First-principles data

formula; symmetry; theory; result
AlSbI₆; P1̄, #2; DFT (PBE); enthalpy of formation -0.49 eV atom⁻¹
ZnRhLa; Pnma, #62; DFT (PBE); V/N 20.9 Å^3/atom